Calculated properties

| compound | system | functional | remark | result |
|---|---|---|---|---|
| indium zinc oxide (amorphous, 5 In per 1 Zn) | In atom (with a share of the trapped electrons; neighbours O at 2.10, 2.17 and 2.21 Å; nearest metal In at 2.82 Å; 3.06 Å from the defect) at interstitial H (charge -1; as a hydroxyl; nearest metals In at 2.6 Å, In at 2.8 Å, In at 2.8 Å, In at 2.8 Å and In at 2.8 Å) | LAK ΔSCF on r²SCAN geometries | not checked against measurements; a learned potential made the glass; it may ionize in a larger cell; metals trap two of the electrons, and in HSE06 such forms are almost never as stable as charge +1; includes a lasting rearrangement of the glass; without the cell's charged background, about 0.2 eV higher per unit of positive charge | In 3d chemical shift in binding energy, referenced to the average of all In sites in the defect-free film -0.33 eV |
| amorphous InGaZnO_x (In/Ga/Zn molar ratio 3/1/1) | nearest metal to an H on metal at an O vacancy holding two H (charge 0) | r²SCAN ΔSCF | not checked against measurements; a learned potential made the glass; some sites aren't minima in HSE06 | mean In 3d core-level binding-energy shift over 6 In sites (relative to the In mean in the defect-free film) 0.11 eV; lowest In 3d binding energy shift among 6 In sites with respect to the In average in the defect-free film -0.47 eV; shift in In 3d core-electron binding energy (ΔCEBE) from the In average of the film without defects, maximum of 6 indium sites 0.49 eV; 1-standard-deviation spread of the In 3d XPS chemical shift over the 6 sites at which that atom is indium 0.36 eV |
| amorphous In-Zn oxide (In:Zn = 2:1) | In atom (neighbours O at 2.06, 2.12, 2.16, 2.29 and 2.38 Å; H at 1.87 Å; nearest metal In at 3.23 Å; 1.87 Å from the defect) at an O vacancy holding one H (charge +1; as H on metal; the missing O was bonded to 4 In; nearest metals In at 1.9 Å, In at 2.1 Å, In at 2.4 Å, In at 2.6 Å and In at 3.3 Å) | HSE06 ΔSCF on r²SCAN geometries | not checked against measurements; a learned potential made the glass; without the cell's charged background, about 0.2 eV higher per unit of positive charge | In 3d chemical shift in binding energy, referenced to the average of all In sites in the defect-free film -0.43 eV |
| amorphous InGaZnO_x (In/Ga/Zn molar ratio 3/2/1) | In atom (with a share of the trapped electrons; neighbours O at 2.18, 2.21, 2.23 and 2.32 Å; nearest metal In at 3.19 Å; 1.69 Å from the defect) at an O vacancy (charge 0; the missing O was bonded to 3 In; nearest metals In at 1.7 Å, In at 2.0 Å, In at 2.3 Å, Ga at 3.0 Å and Ga at 3.5 Å) | LAK ΔSCF on r²SCAN geometries | not checked against measurements; a learned potential made the glass | In 3d chemical shift in binding energy, referenced to the average of all In sites in the defect-free film -0.37 eV |
| amorphous HfO2 on amorphous In2O3 | In atom (bonded to 5 O at 2.17 to 2.27 Å and 1 N at 2.20 Å; bonded to the added N; 2.1 Å into the amorphous In2O3 from the interface) at an O vacancy with added N (charge -1; at the interface) in a stack | HSE06 ΔSCF | atoms' shifts narrowly missed their lab check; one small model of the interface | In 3d binding energy shift relative to the average inside the defect-free amorphous In2O3 -1.01 eV |
| non-crystalline InGaZnO4 formed by cooling at 3 kelvin per picosecond | In atom (with a share of the trapped electrons; neighbours O at 2.18, 2.29, 2.35 and 2.51 Å; nearest metal Zn at 2.63 Å; 2.6 Å from the defect) at interstitial H (charge -1; as a hydroxyl; nearest metals Zn at 2.5 Å, In at 2.5 Å, Zn at 2.5 Å, In at 2.6 Å and Zn at 2.6 Å) | HSE06 ΔSCF on r²SCAN geometries | not checked against measurements; a learned potential made the glass; it may ionize in a larger cell; metals trap two of the electrons, and in HSE06 such forms are almost never as stable as charge +1; includes a lasting rearrangement of the glass; without the cell's charged background, about 0.2 eV higher per unit of positive charge | In 3d chemical shift in binding energy, referenced to the average of all In sites in the defect-free film -0.46 eV |
| amorphous InGaZnO_x (In/Ga/Zn molar ratio 4/1/1) | In atom (with a share of the trapped electrons; neighbours O at 2.09, 2.14, 2.15 and 2.20 Å; nearest metal In at 2.77 Å; 5.42 Å from the defect) at interstitial H (charge -1; as a hydroxyl; nearest metals Ga at 2.5 Å, Ga at 2.5 Å, In at 2.6 Å, In at 2.7 Å and In at 2.8 Å) | HSE06 ΔSCF on r²SCAN geometries | not checked against measurements; a learned potential made the glass; the structure isn't a minimum in HSE06; metals trap two of the electrons, and in HSE06 such forms are almost never as stable as charge +1; without the cell's charged background, about 0.2 eV higher per unit of positive charge | In 3d chemical shift in binding energy, referenced to the average of all In sites in the defect-free film -0.27 eV |
| indium gallium oxide (amorphous, 2 In per 1 Ga) | In atom (neighbours O at 2.06, 2.08, 2.08, 2.13 and 2.26 Å; nearest metal In at 3.10 Å; 2.07 Å from the defect) at an O vacancy (charge +2; the missing O was bonded to 2 In and 2 Ga; nearest metals In at 2.1 Å, Ga at 2.2 Å, In at 2.2 Å, Ga at 2.5 Å and Ga at 3.7 Å) | LAK ΔSCF on r²SCAN geometries | not checked against measurements; a learned potential made the glass; without the cell's charged background, about 0.2 eV higher per unit of positive charge | In 3d chemical shift in binding energy, referenced to the average of all In sites in the defect-free film 0.19 eV |
| indium zinc oxide (amorphous, 1 In per 1 Zn) | In atom (with a share of the trapped electrons; neighbours O at 2.09, 2.38, 2.38, 2.39 and 2.48 Å; nearest metal Zn at 2.75 Å; 2.98 Å from the defect) at interstitial H (charge -1; as a hydroxyl; nearest metals Zn at 2.4 Å, Zn at 2.5 Å, Zn at 2.8 Å, Zn at 2.8 Å and Zn at 2.8 Å) | LAK ΔSCF on r²SCAN geometries | not checked against measurements; a learned potential made the glass; it may ionize in a larger cell; metals trap two of the electrons, and in HSE06 such forms are almost never as stable as charge +1; without the cell's charged background, about 0.2 eV higher per unit of positive charge | In 3d chemical shift in binding energy, referenced to the average of all In sites in the defect-free film -0.56 eV |
| amorphous In-Ga-Zn oxide (In:Ga:Zn = 10:1:1) | metal with a share of the trapped electrons at an O vacancy (charge 0) | LAK ΔSCF on r²SCAN geometries | not checked against measurements; a learned potential made the glass; some sites may ionize in a larger cell; some sites include a lasting rearrangement of the glass | mean In 3d core-level binding-energy shift over 42 In sites (relative to the In mean in the defect-free film) -0.29 eV; lowest In 3d binding energy shift among 42 In sites with respect to the In average in the defect-free film -0.88 eV; shift in In 3d core-electron binding energy (ΔCEBE) from the In average of the film without defects, maximum of 42 indium sites 0.29 eV; 1-standard-deviation spread of the In 3d XPS chemical shift over the 42 sites at which that atom is indium 0.26 eV; site-averaged In 3d CLS in 3-fold oxygen coordination (7 sites, site BE minus mean In BE in the defect-free film) -0.15 eV; site-averaged In 3d CLS in 4-fold oxygen coordination (24 sites, site BE minus mean In BE in the defect-free film) -0.34 eV |
| amorphous In2O3 (a-In2O3) | In atom (neighbours O at 2.02, 2.05, 2.06 and 2.10 Å; nearest metal In at 3.20 Å; 2.22 Å from the defect) at an O vacancy (charge +2; the missing O was bonded to 3 In; nearest metals In at 2.2 Å, In at 2.4 Å, In at 2.6 Å, In at 3.0 Å and In at 3.4 Å) | HSE06 ΔSCF on r²SCAN geometries | not checked against measurements; a learned potential made the glass; without the cell's charged background, about 0.2 eV higher per unit of positive charge | In 3d chemical shift in binding energy, referenced to the average of all In sites in the defect-free film 0.68 eV |